DFT results

Compound; System; Theory; Remark; Result
amorphous SiO2 with 4.1 OH per nm²; etch step (*O)2SiF(OH) + HF(g) + HF(g) → (*O)2SiF2 + HF(g) + H2O(g) (HF replacing OH, with a second HF as the proton's relay), at a site where one Si atom starts bonded to F at 1.59, O at 1.59, O at 1.61, O at 1.63 Å, 1.45 nm² cell; ωB97M-V//r²SCAN+rVV10; "r2SCAN+rVV10 missed its lab check on barriers; one patch of a glass that a learned potential made; one site of one small amorphous model; the reference surface relaxed to a lower form; the surface is metastable, as it has a lower form"; "activation barrier relative to the adsorbed state 0.75 eV; ΔE_TS (relative to the separated reactants) -0.25 eV; reverse reaction barrier with the products still adsorbed 0.93 eV; overall activation barrier including product desorption (maximum energy increase from any state to a subsequent one) 0.95 eV"
stepped 4H-SiC(0001) surface with bilayer steps, H-terminated except at the reaction site; "reaction SiH3CH3(g) → SiH2CH3* + H* (dissociative adsorption; SiH2CH3 goes to the C atom and H to the Si atom) at an atom of a step's edge and a top atom bonded to it (bare C and bare Si), 2.62 nm² cell"; RPBE//r²SCAN+rVV10; r2SCAN+rVV10 missed its lab check on barriers; "activation barrier relative to the adsorbed state 0.28 eV; energy of the transition state above the separated reactants 0.23 eV; E_a,rev 1.88 eV"